When a two-atom system of uncharged Tc and Hg in free space (lowest electronic state found, relative to the separate atoms) is calculated with scalar-relativistic ωB97M-V (remark: not checked against measurements), the V(r = 0.4 Å) is 7819.0 eV, the V(r = 0.45 Å) is 5446.2 eV, the V(r = 0.5 Å) is 3887.7 eV, the V(r = 0.6 Å) is 2136.0 eV, the V(r = 0.7 Å) is 1240.9 eV and the V(r = 0.8 Å) is 732.7 eV.
When an isolated pair of neutral Fe and Hf atoms (lowest electronic state found, relative to the separate atoms) is calculated with scalar-relativistic ωB97M-V (remark: not checked against measurements; lacks spin-orbit coupling, which matters here), the V(r = 1 Å) is 119.1 eV, the V(r = 1.1 Å) is 69.00 eV, the V(r = 1.2 Å) is 39.31 eV, the V(r = 1.3 Å) is 21.62 eV, the V(r = 1.4 Å) is 11.26 eV and the V(r = 1.5 Å) is 5.425 eV.
When a two-atom system of uncharged Cr and W in free space (lowest electronic state found, relative to the separate atoms) is calculated with scalar-relativistic Hartree-Fock (remark: not checked against measurements), the V(r = 0.3 Å) is 9829.5 eV, the V(r = 0.35 Å) is 6544.7 eV, the V(r = 0.4 Å) is 4446.8 eV, the V(r = 0.45 Å) is 3095.2 eV, the V(r = 0.5 Å) is 2213.2 eV and the V(r = 0.6 Å) is 1200.9 eV.
When an isolated pair of neutral I and Hg atoms (lowest electronic state found, relative to the separate atoms) is calculated with scalar-relativistic Hartree-Fock (remark: not checked against measurements), the V(r = 1.5 Å) is 44.09 eV, the V(r = 1.6 Å) is 29.43 eV, the V(r = 1.8 Å) is 12.93 eV, the V(r = 2 Å) is 5.297 eV, the V(r = 2.2 Å) is 1.806 eV and the V(r = 2.4 Å) is 0.308 eV.
When a two-atom system of uncharged Sc and Rb in free space (lowest electronic state found, relative to the separate atoms) is calculated with scalar-relativistic Hartree-Fock (remark: not checked against measurements), the V(r = 2 Å) is 6.276 eV, the V(r = 2.2 Å) is 3.979 eV, the V(r = 2.4 Å) is 2.671 eV, the V(r = 2.6 Å) is 1.860 eV, the V(r = 2.8 Å) is 1.326 eV and the V(r = 3 Å) is 0.961 eV.
When a two-atom system of uncharged K and V in free space (lowest electronic state found, relative to the separate atoms) is calculated with scalar-relativistic r2SCAN (remark: not checked against measurements), the V(r = 0.2 Å) is 8404.8 eV, the V(r = 0.25 Å) is 5325.0 eV, the V(r = 0.3 Å) is 3496.2 eV, the V(r = 0.35 Å) is 2384.7 eV, the V(r = 0.4 Å) is 1670.5 eV and the V(r = 0.45 Å) is 1203.7 eV.
We ran scalar-relativistic ωB97M-V on a two-atom system of uncharged P and Se in free space (lowest electronic state found, relative to the separate atoms) (remark: not checked against measurements) and found that its V(r = 1.1 Å) is 58.83 eV, its V(r = 1.2 Å) is 37.32 eV, its V(r = 1.3 Å) is 22.38 eV, its V(r = 1.4 Å) is 12.24 eV, its V(r = 1.5 Å) is 5.557 eV and its V(r = 1.6 Å) is 1.281 eV.
When a two-atom system of uncharged Zn and Xe in free space (lowest electronic state found, relative to the separate atoms) is calculated with scalar-relativistic PBE0 (remark: not checked against measurements), the V(r = 2.2 Å) is 2.759 eV, the V(r = 2.4 Å) is 1.607 eV, the V(r = 2.6 Å) is 0.944 eV, the V(r = 2.8 Å) is 0.550 eV, the V(r = 3 Å) is 0.314 eV and the V(r = 3.25 Å) is 0.148 eV.
We ran scalar-relativistic CCSD(T) on an isolated pair of neutral Re and Pt atoms (lowest electronic state found, relative to the separate atoms) (remark: not checked against measurements; lacks spin-orbit coupling, which matters here) and found that its V(r = 1.8 Å) is 3.388 eV and its V(r = 2 Å) is -1.356 eV.
We ran scalar-relativistic Hartree-Fock on a two-atom system of uncharged Ti and Ir in free space (lowest electronic state found, relative to the separate atoms) (remark: not checked against measurements) and found that its V(r = 0.3 Å) is 9498.2 eV, its V(r = 0.35 Å) is 6355.0 eV, its V(r = 0.4 Å) is 4348.7 eV, its V(r = 0.45 Å) is 3048.7 eV, its V(r = 0.5 Å) is 2195.8 eV and its V(r = 0.6 Å) is 1212.0 eV.
When a two-atom system of uncharged Zn and Au in free space (lowest electronic state found, relative to the separate atoms) is calculated with scalar-relativistic Hartree-Fock (remark: not checked against measurements), the V(r = 0.35 Å) is 8247.2 eV, the V(r = 0.4 Å) is 5626.9 eV, the V(r = 0.45 Å) is 3971.4 eV, the V(r = 0.5 Å) is 2857.1 eV, the V(r = 0.6 Å) is 1500.1 eV and the V(r = 0.7 Å) is 827.5 eV.
When a two-atom system of uncharged He and Ru in free space (lowest electronic state found, relative to the separate atoms) is calculated with scalar-relativistic PBE0 (remark: not checked against measurements), the V(r = 0.3 Å) is 788.7 eV, the V(r = 0.35 Å) is 554.1 eV, the V(r = 0.4 Å) is 394.0 eV, the V(r = 0.45 Å) is 283.6 eV, the V(r = 0.5 Å) is 207.1 eV and the V(r = 0.6 Å) is 115.3 eV.
When a two-atom system of uncharged Xe and Ir in free space (lowest electronic state found, relative to the separate atoms) is calculated with scalar-relativistic LDA (remark: not checked against measurements), the V(r = 0.4 Å) is 8782.5 eV, the V(r = 0.45 Å) is 6109.8 eV, the V(r = 0.5 Å) is 4404.6 eV, the V(r = 0.6 Å) is 2453.0 eV, the V(r = 0.7 Å) is 1414.1 eV and the V(r = 0.8 Å) is 841.9 eV.
We ran scalar-relativistic CCSD(T) on a two-atom system of uncharged He and Nb in free space (lowest electronic state found, relative to the separate atoms) (remark: not checked against measurements) and found that its V(r = 0.7 Å) is 74.00 eV, its V(r = 0.8 Å) is 46.79 eV, its V(r = 0.9 Å) is 30.39 eV, its V(r = 1 Å) is 19.79 eV, its V(r = 1.1 Å) is 12.77 eV and its V(r = 1.2 Å) is 8.170 eV.
We ran scalar-relativistic CCSD(T) on a two-atom system of uncharged Si and Xe in free space (lowest electronic state found, relative to the separate atoms) (remark: not checked against measurements) and found that its V(r = 0.45 Å) is 1882.3 eV, its V(r = 0.5 Å) is 1409.1 eV, its V(r = 0.6 Å) is 847.2 eV, its V(r = 0.7 Å) is 519.0 eV, its V(r = 0.8 Å) is 325.5 eV and its V(r = 0.9 Å) is 214.0 eV.
We ran scalar-relativistic Hartree-Fock on a two-atom system of uncharged Be and Re in free space (lowest electronic state found, relative to the separate atoms) (remark: not checked against measurements) and found that its V(r = 0.15 Å) is 8812.1 eV, its V(r = 0.2 Å) is 4854.1 eV, its V(r = 0.25 Å) is 2951.9 eV, its V(r = 0.3 Å) is 1931.2 eV, its V(r = 0.35 Å) is 1319.0 eV and its V(r = 0.4 Å) is 923.9 eV.
We ran scalar-relativistic Hartree-Fock on a two-atom system of uncharged Ti and In in free space (lowest electronic state found, relative to the separate atoms) (remark: not checked against measurements) and found that its V(r = 1.2 Å) is 71.86 eV, its V(r = 1.3 Å) is 49.79 eV, its V(r = 1.4 Å) is 34.82 eV, its V(r = 1.5 Å) is 24.68 eV, its V(r = 1.6 Å) is 17.52 eV and its V(r = 1.8 Å) is 8.650 eV.
We ran scalar-relativistic r2SCAN on a two-atom system of uncharged Sb and Pb in free space (lowest electronic state found, relative to the separate atoms) (remark: not checked against measurements; lacks spin-orbit coupling, which matters here) and found that its V(r = 2 Å) is 2.979 eV, its V(r = 2.2 Å) is -0.362 eV and its V(r = 2.4 Å) is -1.633 eV.
When a two-atom system of uncharged Pd and Pt in free space (lowest electronic state found, relative to the separate atoms) is calculated with scalar-relativistic MP2 (remark: not checked against measurements; lacks spin-orbit coupling, which matters here), the V(r = 1.1 Å) is 166.1 eV, the V(r = 1.2 Å) is 105.4 eV, the V(r = 1.3 Å) is 66.55 eV, the V(r = 1.4 Å) is 41.52 eV, the V(r = 1.5 Å) is 25.31 eV and the V(r = 1.6 Å) is 14.65 eV.
We ran scalar-relativistic r2SCAN on a two-atom system of uncharged Si and Ag in free space (lowest electronic state found, relative to the separate atoms) (remark: not checked against measurements) and found that its V(r = 1.1 Å) is 62.40 eV, its V(r = 1.2 Å) is 38.81 eV, its V(r = 1.3 Å) is 24.27 eV, its V(r = 1.4 Å) is 15.07 eV, its V(r = 1.5 Å) is 9.115 eV and its V(r = 1.6 Å) is 5.071 eV.
When an isolated pair of neutral Ti and Cu atoms (lowest electronic state found, relative to the separate atoms) is calculated with scalar-relativistic PBE0 (remark: not checked against measurements), the V(r = 0.2 Å) is 11647.0 eV, the V(r = 0.25 Å) is 7074.2 eV, the V(r = 0.3 Å) is 4547.0 eV, the V(r = 0.35 Å) is 3086.1 eV, the V(r = 0.4 Å) is 2193.4 eV and the V(r = 0.45 Å) is 1584.2 eV.
When a two-atom system of uncharged Sc and Lu in free space (lowest electronic state found, relative to the separate atoms) is calculated with scalar-relativistic r2SCAN (remark: not checked against measurements), the V(r = 0.3 Å) is 8470.4 eV, the V(r = 0.35 Å) is 5637.8 eV, the V(r = 0.4 Å) is 3857.3 eV, the V(r = 0.45 Å) is 2680.9 eV, the V(r = 0.5 Å) is 1906.6 eV and the V(r = 0.6 Å) is 1036.4 eV.
When a two-atom system of uncharged Ga and Ge in free space (lowest electronic state found, relative to the separate atoms) is calculated with scalar-relativistic ωB97M-V (remark: not checked against measurements), the V(r = 1.2 Å) is 40.21 eV, the V(r = 1.3 Å) is 25.58 eV, the V(r = 1.4 Å) is 16.18 eV, the V(r = 1.5 Å) is 10.01 eV, the V(r = 1.6 Å) is 5.916 eV and the V(r = 1.8 Å) is 1.429 eV.
When a two-atom system of uncharged He and W in free space (lowest electronic state found, relative to the separate atoms) is calculated with scalar-relativistic PBE0 (remark: not checked against measurements; lacks spin-orbit coupling, which matters here), the V(r = 1.2 Å) is 8.538 eV, the V(r = 1.3 Å) is 5.511 eV, the V(r = 1.4 Å) is 3.675 eV, the V(r = 1.5 Å) is 2.591 eV, the V(r = 1.6 Å) is 1.958 eV and the V(r = 1.8 Å) is 1.034 eV.
When an isolated pair of neutral Al and Ar atoms (lowest electronic state found, relative to the separate atoms) is calculated with scalar-relativistic PBE0 (remark: not checked against measurements), the V(r = 0.4 Å) is 1132.9 eV, the V(r = 0.45 Å) is 825.9 eV, the V(r = 0.5 Å) is 610.7 eV, the V(r = 0.6 Å) is 355.9 eV, the V(r = 0.7 Å) is 224.5 eV and the V(r = 0.8 Å) is 151.3 eV.
We ran scalar-relativistic ωB97M-V on an isolated pair of neutral O and Si atoms (lowest electronic state found, relative to the separate atoms) (remark: not checked against measurements) and found that its V(r = 0.35 Å) is 787.1 eV, its V(r = 0.4 Å) is 554.3 eV, its V(r = 0.45 Å) is 401.2 eV, its V(r = 0.5 Å) is 298.3 eV, its V(r = 0.6 Å) is 177.7 eV and its V(r = 0.7 Å) is 113.9 eV.
When an isolated pair of neutral Mn and Ir atoms (lowest electronic state found, relative to the separate atoms) is calculated with scalar-relativistic LDA (remark: not checked against measurements; lacks spin-orbit coupling, which matters here), the V(r = 1.6 Å) is 0.396 eV, the V(r = 1.8 Å) is -3.549 eV and the V(r = 2 Å) is -4.455 eV.
We ran scalar-relativistic ωB97M-V on an isolated pair of neutral Al and Si atoms (lowest electronic state found, relative to the separate atoms) (remark: not checked against measurements) and found that its V(r = 0.9 Å) is 72.29 eV, its V(r = 1 Å) is 49.34 eV, its V(r = 1.1 Å) is 34.59 eV, its V(r = 1.2 Å) is 24.54 eV, its V(r = 1.3 Å) is 17.26 eV and its V(r = 1.4 Å) is 11.62 eV.
When a two-atom system of uncharged Kr and Xe in free space (lowest electronic state found, relative to the separate atoms) is calculated with scalar-relativistic CCSD(T) (remark: the same calculation in r2SCAN missed its lab check on noble gases' repulsion below 80 eV), the V(r = 3 Å) is 0.599 eV, the V(r = 3.25 Å) is 0.245 eV, the V(r = 3.5 Å) is 0.087 eV and the V(r = 3.75 Å) is 0.020 eV.
We ran scalar-relativistic LDA on a two-atom system of uncharged H and O in free space (lowest electronic state found, relative to the separate atoms) (remark: not checked against measurements) and found that its V(r = 0.05 Å) is 1738.8 eV, its V(r = 0.07 Å) is 1126.1 eV, its V(r = 0.1 Å) is 690.5 eV, its V(r = 0.125 Å) is 498.4 eV, its V(r = 0.15 Å) is 375.6 eV and its V(r = 0.2 Å) is 229.1 eV.
When a two-atom system of uncharged Ar and Sr in free space (lowest electronic state found, relative to the separate atoms) is calculated with scalar-relativistic PBE0 (remark: not checked against measurements), the V(r = 3.25 Å) is 0.188 eV, the V(r = 3.5 Å) is 0.114 eV, the V(r = 3.75 Å) is 0.065 eV and the V(r = 4 Å) is 0.033 eV.
We ran scalar-relativistic LDA on a two-atom system of uncharged Ar and Ru in free space (lowest electronic state found, relative to the separate atoms) (remark: not checked against measurements) and found that its V(r = 3.25 Å) is -0.088 eV.